Calculations on ordered Cd1.5Zn1.5OTe2 [Cm] with MACE-MPA-0 (machine-learned potential) yield a VRH shear modulus G of 9.20 GPa, a VRH-averaged elastic modulus E of 25.15 GPa, an isotropic Poisson ratio (VRH) of 0.366, an aggregate compressional wave velocity V_P of 2.788 km/s, an aggregate shear-wave velocity V_S of 1.281 km/s and a Debye temperature from elastic constants of 144.1 K. With DFT (PBEsol), we obtain for BaMg2Zn2 [C2/m] (remark: without LO-TO splitting) a highest Γ-point phonon frequency of 234 1/cm. Calculations on CdCu2GeS2Se2 [Fmm2] ((001)-plane biaxial strain: -3.6%) with DFT-LDA yield a strain energy per atom of 15.22 meV per atom and a ⟨σ_∥⟩ (tension positive) of -3.365 GPa. Calculations on MoNb2Ru [P4/mmm] with LAK (remark: doubtful: it includes the strain energy of another functional's geometry) yield a heat of formation of -0.30 eV atom⁻¹. Calculations on GeO4Zr [I4_1/amd] with DFT (PBEsol) yield a stiffness matrix element C33 of 436.3 GPa, a stiffness matrix element C44 of 85.92 GPa, an isotropic Poisson ratio (VRH) of 0.319, an aggregate compressional wave velocity V_P of 7.690 km/s, an aggregate shear-wave velocity V_S of 3.964 km/s and a Debye temperature from elastic constants of 581.4 K. Calculations on ordered ZnGe0.5Si0.5N2 [I-4] with PBEsol on HSE06 bands + spin-orbit coupling yield a basal-plane hole mobility at 300 K of 21.88 cm² V⁻¹ s⁻¹, a μ_h along c at 300 K of 17.10 cm² V⁻¹ s⁻¹, an average μ_h in the strain plane at 300 K of 21.88 cm² V⁻¹ s⁻¹ and a hole drift mobility perpendicular to the plane of strain (T = 300 K) of 17.10 cm² V⁻¹ s⁻¹. Calculations on IrPt3Rh4 [R-3m] (at 4.5 GPa) with DFT (r2SCAN) yield an a of 5.433 Å, a lattice parameter c of 13.29 Å, a mass per unit volume of 17.44 g/cm3, an average distance from each atom to its closest neighbor of 2.714 Å, a smallest first-neighbour distance of rhodium of 2.714 Å and a maximum first-shell bond length around rhodium of 2.716 Å. With hybrid DFT (HSE06), we obtain for Ag2H5Na3 [C2/m] an electron effective mass m* of 0.61 m_e. Calculations on BCoPtY2 [P4/mmm] with DFT (r2SCAN) yield an a of 5.022 Å, a lattice parameter c of 3.651 Å, a mass per unit volume of 7.983 g/cm3, an average distance from each atom to its closest neighbor of 2.355 Å, a smallest first-neighbour distance of platinum of 3.104 Å and a maximum first-shell bond length around platinum of 3.104 Å. Calculations on KSc2NbO6 [R3] with DFT-LDA yield a computed smallest direct gap of 3.448 eV. Calculations on tetragonal scheelite BiVO4 [I41/a] (+1.5% biaxial strain in the (110) plane) with PET-OMAD-S+D3(BJ) (machine-learned potential) yield a strain energy per atom of 3.619 meV per atom and a ⟨σ_∥⟩ (tension positive) of 3.091 GPa. Calculations on AuPd2Pt [P4/mmm] (with the lattice vectors of PtPd2Cu) with DFT (PBEsol) yield a near-Fermi-level density of states (DOS, window half-width ≈ 0.2 eV) of 1.137 states/eV per atom, an average Fermi velocity of 3.661 10⁵ m/s, a direction-averaged Drude plasma frequency of 7.493 eV, a ħω_p,ab of 7.583 eV, a Drude plasma energy ħω_p along the c axis of 7.309 eV and a ρ_0λ averaged over transport directions of 5.355 10⁻¹⁶ Ω m². With optB88-vdW, we obtain for InNaSe3Zr [P2_1/m] an electron effective mass m* of 0.88 m_e. Calculations on Ca3SnF2 [Cmcm] with PBE0+SOC yield a computed bandgap of 2.04 eV. Calculations on ordered CdSi0.5Ge0.5P2 [I-4] with DFT (r2SCAN) yield a heat of formation of -0.22 eV atom⁻¹. With DFT (r2SCAN), we obtain for Mg4ZnS4Se [R3m] a cell volume per atom of 22.7 Å³ per atom.